Simulation summary

* Y6Bi3Sb2Te [C2/m]: r²SCAN+rVV10 EF-referenced center of mass of the occupied Te 5p partial DOS -4.26 eV
* Ba2BiCu2S5 [C2/m, monoclinic]: DFT-r2SCAN EF-referenced center of mass of the occupied Cu 3d partial DOS -2.01 eV, occupation n_3p per S atom 5.1, EF-referenced center of mass of the occupied S 3p partial DOS -2.54 eV
* La2Ru2CP2 [C2/m]: DFT-r2SCAN EF-referenced center of mass of the occupied C 2p partial DOS -4.36 eV, occupation n_3p per P atom 3.5, EF-referenced center of mass of the occupied P 3p partial DOS -4.27 eV
* ThIrBC [P4/nmm, tetragonal]: DFT-r2SCAN EF-referenced center of mass of the occupied B 2p partial DOS -4.89 eV, occupation n_2p per C atom 3.2, EF-referenced center of mass of the occupied C 2p partial DOS -2.46 eV
* USc2NbC4 [P2/m, monoclinic]: DFT-r2SCAN EF-referenced center of mass of the occupied C 2p partial DOS -2.63 eV
* Y6SbSe5 [C2/m, monoclinic]: r²SCAN+rVV10 EF-referenced center of mass of the occupied Se 4p partial DOS -5.23 eV
* Y3As2Se [P-3m1, trigonal]: DFT-r2SCAN EF-referenced center of mass of the occupied Se 4p partial DOS -4.87 eV
* YbCuAs2 [P4/nmm]: DFT-r2SCAN EF-referenced center of mass of the occupied As 4s partial DOS -10.88 eV, occupation n_4p per As atom 3.6, EF-referenced center of mass of the occupied As 4p partial DOS -3.10 eV
* La2Bi2TeSe [P4mm]: r²SCAN+rVV10 EF-referenced center of mass of the occupied Se 4p partial DOS -2.46 eV
* La2SI2 [R-3m, rhombohedral]: r²SCAN+rVV10 EF-referenced center of mass of the occupied I 5p partial DOS -4.15 eV
* NiInS2 [Cc, monoclinic]: DFT-r2SCAN EF-referenced center of mass of the occupied S 3p partial DOS -4.94 eV
* La6Ge2SiSe3 [C2/m, monoclinic]: r²SCAN+rVV10 EF-referenced center of mass of the occupied Ge 4p partial DOS -0.80 eV, occupation n_3p per Si atom 3.1, EF-referenced center of mass of the occupied Si 3p partial DOS -0.79 eV, occupation n_4p per Se atom 4.6, EF-referenced center of mass of the occupied Se 4p partial DOS -3.41 eV
* La2GaSb [Cmcm, orthorhombic]: r²SCAN+rVV10 EF-referenced center of mass of the occupied Ga 4p partial DOS -1.21 eV, occupation n_5s per Sb atom 1.5, EF-referenced center of mass of the occupied Sb 5s partial DOS -8.88 eV, occupation n_5p per Sb atom 3.7, EF-referenced center of mass of the occupied Sb 5p partial DOS -2.10 eV
* Lu2Fe12P7 [P-6, hexagonal]: DFT-r2SCAN EF-referenced center of mass of the occupied P 3p partial DOS -5.45 eV
* La2Co3NiAs4 [P-4m2, tetragonal]: DFT-r2SCAN EF-referenced center of mass of the occupied Ni 3d partial DOS -1.84 eV, occupation n_4s per As atom 1.5, EF-referenced center of mass of the occupied As 4s partial DOS -11.61 eV, occupation n_4p per As atom 3.7, EF-referenced center of mass of the occupied As 4p partial DOS -4.01 eV
* La5Sn3C [P6_3/mcm, hexagonal]: DFT-r2SCAN EF-referenced center of mass of the occupied Sn 5p partial DOS -1.33 eV, occupation n_2p per C atom 3.2, EF-referenced center of mass of the occupied C 2p partial DOS -1.42 eV